According to r2SCAN molecular dynamics, one impact of a neutral 25 eV Ar atom on low-quartz SiO2(0001) with 2.8 HCl per nm² in addition to 9.7 geminal silanols per nm² (incident along the normal, on a line that passes 1.88 Å from Cl 2.1 Å above the top and 0.48 Å from H 0.6 Å above the top, slab at 0 K, depths below the host's highest atom, negative above it) (remark: the total energy wasn't well conserved; one trajectory, not a mean) has a slab kinetic energy at 1.2 fs of 0.00 eV, a slab kinetic energy at 7.1 fs of 0.00 eV, a slab kinetic energy at 13 fs of 0.01 eV, a slab kinetic energy at 19 fs of 0.10 eV, a slab kinetic energy at 25.1 fs of 0.76 eV and a slab kinetic energy at 31.5 fs of 2.28 eV.
According to r2SCAN molecular dynamics, one impact of a neutral 50 eV Ar atom on reorganized amorphous Si3N4 network with fluorine and NH present (incident at 75° from the normal, on a line that passes 1.95 Å from F 0.4 Å below the top and 1.99 Å from H 0.7 Å above the top, slab at 0 K, depths below the host's highest atom, negative above it) (remark: one trajectory, not a mean; a learned potential made the glass) has a slab kinetic energy at 0.8 fs of 0.00 eV, a slab kinetic energy at 5 fs of 0.00 eV, a slab kinetic energy at 9.2 fs of 0.00 eV, a slab kinetic energy at 13.4 fs of 0.00 eV, a slab kinetic energy at 17.6 fs of 0.00 eV and a slab kinetic energy at 21.8 fs of 0.00 eV.